Simulation summary

The (110) facet of Co1 La1 Pd1 Sb2 (space group No. 129) (9.0 Å thick) was studied in r2SCAN+rVV10, where its electron work function equals 4.18 eV.

A thin film exposing the (11-20) face of Ba1 Pt1 Si1 Sr1 (~11 Å thick, indexed on the ordered crystal's axes, outermost Ba replaced by La) was studied in PBEsol, where its electron work function equals 3.04 eV.

Within LDA, the (100) facet of Au3 Hf2 (space group No. 129) (8.8 Å thick) is found to have an electron work function of 4.30 eV.

Within HSE06, the (100) facet of Hf1 N1 Ti2 (space group No. 65) (11.4 Å thick) is found to have an electron work function of 4.39 eV.

Within r2SCAN+SOC, the (100) facet of Bi1 Ca1 Mg1 (space group No. 139) (6.8 Å thick) is found to have an electron work function of 3.52 eV.

Within r²SCAN, the (11-20) facet of Cu1 Rh3 (space group No. 187) (4.0 Å thick) is found to have an electron work function of 4.26 eV.

Within SG4, the (10-11) facet of Au1 Ni2 Sn4 (space group No. 166) (10.9 Å thick) is found to have an electron work function of 4.22 eV.

Within r²SCAN, the (110) facet of CsCl-type ScCo (10.9 Å thick) is found to have an electron work function of 4.19 eV.

Within HSE06, the (10-10) facet of Cu1 Mg3 Y2 (space group No. 194) (5.1 Å thick) is found to have an electron work function of 3.24 eV.

The (0001) facet of Au2 Sn3 (space group No. 194) (13.1 Å thick) was studied in HSE06 (remark: doubtful), where its electron work function equals 4.11 eV.

The (001) facet of scheelite-type praseodymium arsenate (5.7 Å thick) was studied in PBEsol, where its electron work function equals 4.72 eV.

Within HSE06, the (100) surface of CaCoPdGe2 (space group I-4m2) (4.1 Å film) (remark: doubtful) is found to have an electron work function of 4.11 eV.

The (101) facet of Ir4 Ni1 W5 (space group No. 123) (10.8 Å thick) was studied in SOGGA, where its electron work function equals 4.49 eV.

Within HSEsol, the (10-10) facet of Bi1 C1 Y3 (space group No. 194) (11.7 Å thick) is found to have an electron work function of 3.49 eV.

The (110) surface of RhZnSb (space group F-43m) (8.6 Å film) was studied in r2SCAN+D3(BJ), where its electron work function equals 4.64 eV.

A (001) film of WCr (about 13 Å thick ({110} on the underlying cubic axes), with Mn for the outermost Cr) was studied in PBEsol, where its electron work function equals 4.86 eV.

The (100) facet of Al1 Mg2 Pd5 (space group No. 55) (8.1 Å thick) was studied in r²SCAN, where its electron work function equals 4.08 eV.

The (010) surface of Sc6IrCo5 (space group Cmmm) (6.6 Å film) was studied in HSE06 (remark: doubtful), where its electron work function equals 3.90 eV.

Within r²SCAN, N replacing S (N<sub>S</sub>) (site 3 of 7) in a sheet of S7 Se3 W5 (1 of 14 replaced) (remark: doubtful) is found to have an electron work function of 5.27 eV.

A two-dimensional (2D) nanosheet of Br3 Pd1 (space group No. 12) (layer count 3) was studied in TASK, where its electron work function equals 5.98 eV.

Within rMS-RPBEl, the (11-20) facet of Au1 Bi1 In1 (space group No. 186) (6.7 Å thick) is found to have an electron work function of 4.22 eV.

The (001) facet of Ge1 Hf1 Ti1 (space group No. 139) (14.7 Å thick) was studied in optPBE-vdW, where its electron work function equals 3.56 eV.

The (10-10) facet of Pd6 Sn1 Te2 (space group No. 189) (12.9 Å thick) was studied in LDA, where its electron work function equals 4.75 eV.

A (010) film of Nb3WMo2 (about 8 Å thick ({100} on the underlying tetragonal axes), with Re for the outermost Mo) was studied in HSE06, where its electron work function equals 3.79 eV.

Within r²SCAN, the (010) facet of Al3 Co1 Cu1 Rh1 (space group No. 38) (8.3 Å thick) is found to have an electron work function of 4.79 eV.

The (100) surface of TiMo (space group Pmmn) (4.4 Å film) was studied in PBEsol, where its electron work function equals 4.45 eV.

Within HSE06, a (100) film of Nb3W4Mo4 (about 14 Å thick (on the ordered crystal's own axes), with Ta for the outermost W) is found to have an electron work function of 3.82 eV.

The (110) facet of Al1 In1 Sc1 Y1 (space group No. 216) (12.5 Å thick) was studied in LDA, where its electron work function equals 3.86 eV.

The (001) surface of Ni4InSn6 (space group I-42m) (14.1 Å film) was studied in PBEsol, where its electron work function equals 4.51 eV.

A two-dimensional (2D) nanosheet of As1 Cl1 Se1 (space group No. 186) (layer count 3) was studied in mTASK (remark: doubtful), where its electron work function equals 6.99 eV.

Within HSE06, the (100) facet of Fe2 Ge1 (space group No. 139) (7.6 Å thick) is found to have an electron work function of 3.82 eV.

The (11-20) facet of As1 Sn2 Te1 (space group No. 160) (8.2 Å thick) was studied in r²SCAN (remark: doubtful), where its electron work function equals 4.30 eV.